{"compound": "PbAt2", "space_group": "C2/m", "system": "substitutional I impurity at the At site (IAt), 1 out of 24", "method": "r2SCAN+rVV10", "unit-cell edge length a [Å]": 7.972, "lattice constant b [Å]": 4.606, "cell parameter along the c axis [Å]": 7.771, "mean dopant-site bond length (CN = 3) [Å]": 3.252, "ΔV_atom/V_atom [%]": -0.177}
{"compound": "kesterite Cu2ZnSnS4", "system": "substitutional Ag impurity at the Sn site (AgSn), 1 out of 4", "method": "DFT (r2SCAN)", "unit-cell edge length a [Å]": 5.408, "cell parameter along the c axis [Å]": 10.77, "mean dopant-site bond length (CN = 4) [Å]": 2.459, "ΔV_atom/V_atom [%]": -0.665}
{"compound": "Ge4SSe3", "space_group": "Cmc21", "method": "r2SCAN+rVV10", "electron effective mass m* [mₑ]": 0.26}
{"compound": "TaNb7P8", "space_group": "Cmm2", "method": "TM", "remark": "doubtful: it includes the strain energy of another functional's geometry", "ΔH_f [eV atom⁻¹]": -1.08}
{"compound": "YTi2Co2", "space_group": "I4/mmm", "system": "Ni substituting for Co, 1 in 10", "method": "DFT-PBEsol", "near-Fermi-level density of states (DOS, window half-width ≈ 0.4 eV) [states/eV per atom]": 0.830}
{"compound": "SrCaMnSe3", "space_group": "Cmcm", "system": "substitutional P impurity at the Se site (PSe) (6-fold site), 1 out of 18", "method": "DFT-PBEsol", "remark": "not the ground state", "cell spin magnetic moment [Bohr magnetons]": 29, "highest spin magnetic moment among all atomic sites [Bohr magnetons]": 4.052}
{"compound": "Hf2TaS4Te2", "space_group": "P3m1", "system": "Sb substituting for Ta, 1 in 4", "method": "rVV10", "near-Fermi-level density of states (DOS, window half-width ≈ 0.4 eV) [states/eV per atom]": 0.333}
{"compound": "ScInZnSe3", "space_group": "P21/m", "system": "(100) surface, 14.6 Å film", "method": "hybrid DFT (HSE06)", "valence band maximum below the vacuum level [eV]": 5.29}